First-principles data

crystal, symmetry, case, functional, remark, result
gaseous IrCl3Br, -, name: bromotrichloroiridium, B2GP-PLYP-D3(BJ)//ωB97X-D3(BJ), not checked against measurements, vertical photodetachment energy of the anion 4.53 eV
Ni3Al, Pm-3m, O bound to the Ni vacancy, r²SCAN+rVV10 on rescaled r²SCAN geometries, "not checked against measurements; run without spin, though r2SCAN would give the crystal moments", log₁₀(N_vac/N_host) for a trapped O fraction of 0.5 at T = 100 °C -18.2; log₁₀(N_vac/N_host) for a trapped O fraction of 0.5 at T = 400 °C -10.4; log₁₀(N_vac/N_host) for a trapped O fraction of 0.5 at T = 800 °C -6.8
beta-Si3N4, P63/m, "V on Si's site, charge -1, 2 unpaired electrons", HSE06 (partly with r²SCAN force constants) + T-matrix, not checked against measurements; the defect's scattering is probably a little low; a weak resonance can come from the cell's size; leaves out scattering by the defect's spin or reorientation; this method makes the pure crystal's conductivity far too high, resonant frequency of phonon–defect scattering 4.8 THz
"one Sn atom on suspended single-layer 1H-WS2 with two vertically aligned S vacancies, one per face", -, "where it lands, in a periodic sheet of 79 atoms", r²SCAN+rVV10, -, highest occupied molecular orbital (HOMO) energy with respect to the vacuum on the atom's side of the sheet -5.24 eV; lowest unoccupied level relative to vacuum on the atom side -4.67 eV